crystal & symmetry & case & method & remark & ionisation energy [eV] \\
\hline
Ag2CdSnS4 & I-42m & (103) surface, ending in S over Sn, from the bulk band edges & hybrid DFT (HSE06) & - & 6.25 \\
CrThS₃ (100) & Pnma & terminated by 2 S, with Th and S beneath, from the bulk band edges & hybrid DFT (HSE06) & - & 5.12 \\
Rb₃MnH₅ (101) & I4/mcm & terminated by half a plane of H, with H and Rb beneath, from the bulk band edges & DFT (r2SCAN) & - & 4.43 \\
Er₃CuSiS₇ (10-10) & P6₃ & S-terminated, with S and Er beneath, from the bulk band edges & DFT (r2SCAN) & 4f levels left out & 5.87 \\
KBiP₂S₇ (100) & P2₁/c & S-terminated, with S and BiS beneath, from the bulk band edges & r²SCAN+rVV10 & - & 6.68 \\
Li2ZrF6 & P-31m & (10-11) surface, ending in F over F, from the bulk band edges & DFT (r2SCAN) & - & 10.61 \\
Zn₄B₆O₁₃ (110) & I-43m & terminated by half a plane of Zn, with 2 O beneath, from the bulk band edges & DFT (r2SCAN) & - & 7.13 \\
Pb9O4Br10 & P4/n & (110) surface, ending in half a plane of Br over PbBr, from the bulk band edges & r²SCAN+rVV10 & - & 6.72 \\